crystal & system & theory & remark & result \\
\hline
elementary step HCOOH* + I* → HCOO* + HI* on Mo(110) & - & harmonic transition-state theory on r²SCAN+rVV10//rev-vdW-DF2 & the same calculation in rev-vdW-DF2 missed its lab check on barriers & log10 of the forward rate coefficient in s⁻¹ per surface site at 200 °C, for unit coverages of the reactants -0.7; log10 of the forward rate coefficient in s⁻¹ per surface site at 300 °C, for unit coverages of the reactants 1.7; log10 of the forward rate coefficient in s⁻¹ per surface site at 400 °C, for unit coverages of the reactants 3.3; log10 of the reverse rate constant in s⁻¹ at 300 °C, per site at unit coverages 12.6 \\
reaction dmbd* + O* → CH3C(CH)C(CH2)CH3* + OH* on Ru(10-15) & dmbd: 2,3-dimethylbutadiene & harmonic transition-state theory on optB88-vdW//rev-vdW-DF2 & the same calculation in rev-vdW-DF2 missed its lab check on barriers & log10 of the forward rate coefficient in s⁻¹ per surface site at 200 °C, for unit coverages of the reactants -6.1; log10 of the forward rate coefficient in s⁻¹ per surface site at 300 °C, for unit coverages of the reactants -2.9; log10 of the forward rate coefficient in s⁻¹ per surface site at 400 °C, for unit coverages of the reactants -0.6; log10 of the reverse rate constant in s⁻¹ at 300 °C, per site at unit coverages 2.3 \\
loss of one H atom from adsorbed CHCH₂CHC to the Rh(211) surface, leaving CCH₂CHC* and H* & - & harmonic transition-state theory on RPBE//rev-vdW-DF2 & - & lg(k_fwd/s⁻¹) at 200 °C 8.8; lg(k_fwd/s⁻¹) at 300 °C 9.6; lg(k_fwd/s⁻¹) at 400 °C 10.1; log10 of the reverse rate constant in s⁻¹ at 300 °C, per site at unit coverages 6.9 \\